Calculations on an oxygen divacancy (V_O–V_O) in wurtzite beryllium oxide in No. 186 (in the q = -2 charge state) with r2SCAN meta-GGA (remark: such values missed their lab check) yield an initial-state O 1s core-level binding energy shift relative to the pristine crystal, averaged over 2 atoms at 2.3 Å from the defect center (lower value of 2 inequivalent site types at that distance) of -1.42 eV, an average initial-state O 1s core-level shift (CLS, binding-energy scale) from pristine bulk for 2 atoms in the shell 2.3 Å from the defect center, higher in value of the shell's 2 environments of -1.15 eV, an O 1s binding-energy shift from the defect-free crystal in the initial-state approximation (average of 2 atoms 3.0 Å from the defect center) of -0.94 eV, an initial-state O 1s core-level binding energy shift relative to the pristine crystal, averaged over 2 atoms at 3.5 Å from the defect center (lower value of 2 inequivalent site types at that distance) of -0.95 eV, an average initial-state O 1s core-level shift (CLS, binding-energy scale) from pristine bulk for 2 atoms in the shell 3.5 Å from the defect center, higher in value of the shell's 2 environments of -0.81 eV and an initial-state chemical shift of the oxygen 1s binding energy for one atom 3.6 Å from the centre of the defect, referenced to the perfect lattice of -2.36 eV.

Calculations on F on O's site next to a vacancy of Zr in ZrSiO4 in I41/amd (charge -3) with r2SCAN meta-GGA (remark: such values missed their lab check) yield an initial-state chemical shift of the oxygen 1s binding energy for one atom 2.4 Å from the centre of the defect, referenced to the perfect lattice of -1.49 eV, an initial-state O 1s core-level binding energy shift relative to the pristine crystal, averaged over 2 atoms at 2.5 Å from the defect center (lower value of 2 inequivalent site types at that distance) of -2.02 eV, an average initial-state O 1s core-level shift (CLS, binding-energy scale) from pristine bulk for 2 atoms in the shell 2.5 Å from the defect center, higher in value of the shell's 2 environments of -1.77 eV, an initial-state chemical shift of the oxygen 1s binding energy for one atom 3.2 Å from the centre of the defect, referenced to the perfect lattice of -2.04 eV, an O 1s binding-energy shift from the defect-free crystal in the initial-state approximation (average of 2 atoms 3.3 Å from the defect center) of -0.55 eV and an initial-state chemical shift of the oxygen 1s binding energy for one atom 3.4 Å from the centre of the defect, referenced to the perfect lattice of -1.78 eV.

Calculations on a Si–H defect pair (Si_Y–H_i) in cubic yttrium oxide in No. 206 (charge state 0, at the Y site with 6 O neighbors at 2.28 Å) with r2SCAN meta-GGA (remark: such values missed their lab check) yield an O 1s binding-energy shift from the defect-free crystal in the initial-state approximation (average of 3 atoms 2.0 Å from the defect center) of 0.96 eV, an O 1s binding-energy shift from the defect-free crystal in the initial-state approximation (average of 3 atoms 2.6 Å from the defect center) of -0.66 eV and an O 1s binding-energy shift from the defect-free crystal in the initial-state approximation (average of 3 atoms 4.0 Å from the defect center) of -0.08 eV.

Calculations on a Ga–Ge defect pair (Ga_Zr–Ge_Zr) in monoclinic zirconia (in the q = -3 charge state) with r2SCAN meta-GGA (remark: such values missed their lab check) yield an initial-state chemical shift of the oxygen 1s binding energy for one atom 1.3 Å from the centre of the defect, referenced to the perfect lattice of -0.93 eV, an initial-state chemical shift of the oxygen 1s binding energy for one atom 2.0 Å from the centre of the defect, referenced to the perfect lattice of -0.50 eV, an initial-state chemical shift of the oxygen 1s binding energy for one atom 2.3 Å from the centre of the defect, referenced to the perfect lattice of -0.33 eV, an initial-state chemical shift of the oxygen 1s binding energy for one atom 2.4 Å from the centre of the defect, referenced to the perfect lattice of -0.37 eV, an initial-state chemical shift of the oxygen 1s binding energy for one atom 2.9 Å from the centre of the defect, referenced to the perfect lattice of -0.68 eV and an initial-state O 1s core-level binding-energy shift relative to the perfect crystal (single atom 3.1 Å from the defect center, lower value of the 2 inequivalent sites at that distance) of -0.99 eV.

With r2SCAN meta-GGA, we obtain for a Ca–Cu defect pair (Ca_Hf–Cu_i) in baddeleyite-type hafnium oxide (in the q = -3 charge state) (remark: such values missed their lab check) an initial-state O 1s core-level binding-energy shift relative to the perfect crystal (single atom 3.2 Å from the defect center, lower value of the 2 inequivalent sites at that distance) of -0.81 eV, an O 1s BE(defective) − BE(pristine), initial state only, single atom, higher-valued of 2 kinds of site at 3.2 Å from the defect centre of -0.56 eV, an initial-state chemical shift of the oxygen 1s binding energy for one atom 3.4 Å from the centre of the defect, referenced to the perfect lattice of -0.92 eV, an initial-state chemical shift of the oxygen 1s binding energy for one atom 3.6 Å from the centre of the defect, referenced to the perfect lattice of -0.62 eV and an initial-state chemical shift of the oxygen 1s binding energy for one atom 4.1 Å from the centre of the defect, referenced to the perfect lattice of -0.81 eV.

Calculations on a Zn–Zr defect pair (Zn_Al–Zr_Al) in α-alumina (in the q = 0 charge state) with r2SCAN meta-GGA (remark: such values missed their lab check) yield an O 1s binding-energy shift from the defect-free crystal in the initial-state approximation (average of 3 atoms 1.6 Å from the defect center) of -0.09 eV, an O 1s binding-energy shift from the defect-free crystal in the initial-state approximation (average of 3 atoms 2.7 Å from the defect center) of -0.21 eV, an O 1s binding-energy shift from the defect-free crystal in the initial-state approximation (average of 3 atoms 3.0 Å from the defect center) of 0.30 eV and an O 1s binding-energy shift from the defect-free crystal in the initial-state approximation (average of 2 atoms 4.6 Å from the defect center) of -0.15 eV.

With r2SCAN meta-GGA, we obtain for a Mg–Zr defect pair (Mg_In–Zr_In) in bixbyite indium oxide in No. 206 (defect charge 0, sites: In (6 × O at 2.18 Å) and In (6 × O at 2.13–2.23 Å)) (remark: such values missed their lab check) an initial-state O 1s core-level binding-energy shift relative to the perfect crystal (single atom 1.4 Å from the defect center, lower value of the 2 inequivalent sites at that distance) of -0.29 eV, an O 1s BE(defective) − BE(pristine), initial state only, single atom, higher-valued of 2 kinds of site at 1.4 Å from the defect centre of -0.13 eV, an initial-state chemical shift of the oxygen 1s binding energy for one atom 2.5 Å from the centre of the defect, referenced to the perfect lattice of -0.41 eV, an initial-state O 1s core-level binding-energy shift relative to the perfect crystal (single atom 2.8 Å from the defect center, lower value of the 2 inequivalent sites at that distance) of -0.43 eV, an O 1s BE(defective) − BE(pristine), initial state only, single atom, higher-valued of 2 kinds of site at 2.8 Å from the defect centre of 0.11 eV and an initial-state chemical shift of the oxygen 1s binding energy for one atom 2.9 Å from the centre of the defect, referenced to the perfect lattice of 0.05 eV.

Calculations on a Hf dopant on a La site in hexagonal lanthanum oxide in No. 164 (charge state +1, at the O site coordinated by 4 La at 2.37–2.45 Å) with r2SCAN meta-GGA (remark: such values missed their lab check) yield an initial-state chemical shift of the oxygen 1s binding energy for one atom 1.6 Å from the centre of the defect, referenced to the perfect lattice of -0.19 eV, an O 1s binding-energy shift from the defect-free crystal in the initial-state approximation (average of 3 atoms 2.2 Å from the defect center) of 0.26 eV, an initial-state O 1s core-level binding energy shift relative to the pristine crystal, averaged over 3 atoms at 3.8 Å from the defect center (lower value of 2 inequivalent site types at that distance) of -0.06 eV and an average initial-state O 1s core-level shift (CLS, binding-energy scale) from pristine bulk for 3 atoms in the shell 3.8 Å from the defect center, higher in value of the shell's 2 environments of 0.37 eV.